1. TaPbSe2 in P-6m2, #187, -2% [11-20] uniaxial strain: GGA-PBEsol near-Fermi-level density of states (DOS, window half-width ≈ 0.2 eV) 0.408 states/eV per atom, mean carrier speed at the Fermi energy 5.130 10⁵ m/s, applied uniaxial stress (σ > 0 for tension) -2.541 GPa
2. W3Mo2CrN6 in C2/m: GGA-PBE mean atomic volume 10 Å³ per atom
3. ordered Ba0.5Sr0.5RuO3 in Fm-3m, #225, -0.5% equibiaxial strain in (111): LDA near-Fermi-level density of states (DOS, window half-width ≈ 0.2 eV) 0.802 states/eV per atom, spin polarization near the Fermi level 7.44 %, highest spin magnetic moment among all atomic sites 0.657 Bohr magnetons
4. Fe3Sb in Pm-3m, #221: GGA-PBE (remark: doubtful) near-Fermi-level density of states (DOS, window half-width ≈ 0.2 eV) 0.712 states/eV per atom, mean carrier speed at the Fermi energy 3.780 10⁵ m/s
5. Ba2PbWO6 in I4/m, #87, with the lattice vectors of Ba2CaWO6: r²SCAN theoretical VBM–CBM gap 1.8 eV
6. HfSn3Se8 in P-3m1: r²SCAN theoretical minimum direct band gap 0.457 eV
7. KGaF4 in I4/mcm: GGA-PBE theoretical VBM–CBM gap 4.8 eV
8. ordered Na0.5Li0.5S in P6_3/mmc, #194, +1.5% equibiaxial strain in (0001): GGA-PBEsol conduction-band effective mass 0.39 m₀